Mg2SnS4 (Pnma) by DFT-HSE06 → calculated E<sub>g</sub> 3.25 eV [expt.: band gap 2.05 eV (orthorhombic, approximate)]
ordered Ga<sub>0.5</sub>Al<sub>0.5</sub>Sb (R3m), temperature: 300 by Boltzmann equation in PBEsol → isotropic average of κ<sub>ph</sub> at T = 300 K from the Peierls-Boltzmann equation at the PBEsol level 31.30 W m⁻¹ K⁻¹, lowest directional κ<sub>L</sub> at 300 K from the PBEsol phonon Boltzmann transport equation 29.62 W m⁻¹ K⁻¹, lattice thermal conductivity anisotropy κ<sub>max</sub>/κ<sub>min</sub> at 300 K (PBEsol, BTE) 1.09, mean relative phonon linewidth at 300 K (BTE, PBEsol) 0.47 %, relative contribution of phonon coherences to the lattice thermal conductivity at 300 K (BTE, PBEsol) 0.16 %
NiAs-type MgS (P63/mmc) by DD-r²SCANH → E<sub>g</sub>^dir − E<sub>g</sub> (DD-r2SCANH) 0.36 eV
La<sub>2</sub>CoSb<sub>4</sub> (P-4m2) by r²SCAN, from the optical spectrum → intraband plasma energy ħω_p 3.68 eV